First-principles data

compound & symmetry & functional & density of states within about 0.2 eV of the Fermi energy [states/eV per atom] & G_VRH [GPa] & VRH Young's modulus [GPa] & elastic tensor component C11 [GPa] & elastic tensor component C12 [GPa] & elastic tensor component C44 [GPa] & experimental value \\
\hline
α-Sn & Fd-3m, cubic & DFT-LDA & 0.029 & 27.53 & 68.77 & 72.20 & 32.48 & 34.25 & C11 69 GPa (cubic, single crystal), C12 29.3 GPa (gray tin), C44 36 GPa (gray tin (α), single crystal); Sn (I41/amd): shear modulus 19 GPa (single crystal), Young's modulus 44.3 GPa (298 K, commercially pure) \\